First-principles data

| Crystal | Symmetry | Case | Functional | Remark | net magnetic moment μ [μ_B/atom] |
|---|---|---|---|---|---|
| Fe10CoNi | P-1 | - | DFT (LDA) | - | 2.31 |
| Co4Pd3Ni3 | P3m1 | - | DFT-HSE06 | - | 1.13 |
| MnIrO4 | P2/m | biaxial ε∥ = -1%, (100) plane | rVV10 | - | 0.37 |
| RbCaVI2Cl4 | C2 | ferromagnetic | DFT (LDA) | - | 0.22 |
| RbCoF3 | P4/mmm | - | revTPSS | - | 0.00 |
| CrRuFe2P4 | Pm | - | DFT-r2SCAN | doubtful | 0.28 |
| InFeTa2O8 | Cm | - | DFT-PBEsol | - | 0.42 |
| Fe2Co5Zn | I4/mmm | - | DFT-r2SCAN | - | 1.82 |